Simulation summary

Q: What does LDA give for a nanosheet of rhombohedral TaAsBr (R3m) (1 ML)?
A: The electronic density of states near the Fermi level (within about 0.2 eV) is 1.031 states/eV per atom.

Task: estimate the PBE result for I substituting for Cl in a sheet of ZrNCl (1 in 8) (remark: doubtful).
Answer: valence band maximum below the vacuum level 6.5 eV

Task: estimate the WC result for the (111) surface of vacancy-ordered double perovskite Rb2TiCl6 (Fm-3m) (11.8 Å film).
Answer: computed energy gap 2.2 eV

Task: estimate the PBEsol result for TiZr2SiO8 (C2/m).
Answer: effective mass of electrons 1.01 m0

Task: estimate the PBE result for the (010) surface of orthorhombic titanium orthosilicate (TiSiO4) (Cmmm) (thickness t = 12.7 Å).
Answer: valence band maximum below the vacuum level 7.6 eV

Task: estimate the MACE-MPA-0+D3(BJ) (machine-learned potential) result for Sn3GeSi2N8 (Pm).
Answer: mean atomic volume 14 Å3/atom

Task: estimate the PBE result for Ge_In in alpha′-Ag3In (1 in every 8 substituted).
Answer: lattice parameter along the a axis 4.229 Å, mean dopant-site bond length (CN = 12) 2.968 Å and relative change in volume per atom -0.319 %

Q: What does revPBE give for Te_As (next to 4 Ga) in trigonal Ga2AlAs3 (P3m1) (1 in every 12 substituted) (remark: doubtful: it includes the strain energy of another functional's geometry)?
A: The substitution energy is 0.7 eV.

Q: What does GFN1-xTB (tight binding) give for a nanosheet of B2PN (remark: doubtful: the cell and its end members may not have kept one structure)?
A: The ΔE_mix vs. isostructural 2D BN and 2D BP is 374.7 meV per atom.

Task: estimate the PBE result for cubic ordered PbTe0.75Se0.25 (Pm-3m).
Answer: mean atomic volume 34 Å3/atom

Task: estimate the PBEsol result for the (001) surface of NaCl-type gadolinium nitride (thickness t = 12.2 Å).
Answer: net spin moment 3.5 μ_B/atom

Q: What does LDA give for tetragonal CoPtSi4 (P4/mmm)?
A: The electronic density of states near the Fermi level (within about 0.4 eV) is 0.222 states/eV per atom.